{"compound": "Ba8Sr6Ir", "space_group": "R-3, #148", "method": "r²SCAN", "total DOS at the Fermi energy calculated with SOC [per eV per atom]": 0.87}
{"compound": "V3PdAu", "space_group": "I4mm, #107", "method": "r²SCAN", "total DOS at the Fermi energy calculated with SOC [per eV per atom]": 0.75}
{"compound": "Ta6MoFe5", "space_group": "Cmmm, #65", "method": "r²SCAN", "total DOS at the Fermi energy calculated with SOC [per eV per atom]": 0.65}
{"compound": "CaPd3Bi3", "space_group": "C2/m", "method": "r²SCAN", "total DOS at the Fermi energy calculated with SOC [per eV per atom]": 0.36}
{"compound": "CaAuGaAl2", "space_group": "I4mm, #107", "method": "r²SCAN", "total DOS at the Fermi energy calculated with SOC [per eV per atom]": 0.31}
{"compound": "Ba3Pt2Sb3", "space_group": "Cmcm, #63", "method": "r2SCAN+rVV10", "total DOS at the Fermi energy calculated with SOC [per eV per atom]": 0.41}
{"compound": "CuInTiTe3", "space_group": "Cmcm, #63", "method": "r2SCAN+rVV10", "total DOS at the Fermi energy calculated with SOC [per eV per atom]": 0.17}
{"compound": "Ti2Zn5Sn", "space_group": "Pbam, #55", "method": "r²SCAN", "total DOS at the Fermi energy calculated with SOC [per eV per atom]": 0.41}
{"compound": "Rb5Pb3Br12", "space_group": "P-62m", "method": "r2SCAN+rVV10", "total DOS at the Fermi energy calculated with SOC [per eV per atom]": 0.42}
{"compound": "HfAu4Zn2", "space_group": "R-3m, #166", "method": "r²SCAN", "total DOS at the Fermi energy calculated with SOC [per eV per atom]": 0.40}
{"compound": "Y3Mg3IrCuGa", "space_group": "P-6", "method": "r²SCAN", "total DOS at the Fermi energy calculated with SOC [per eV per atom]": 0.71}
{"compound": "RbTl3Pu2Se6", "space_group": "C2/m, #12", "method": "r2SCAN+rVV10", "total DOS at the Fermi energy calculated with SOC [per eV per atom]": 0.62}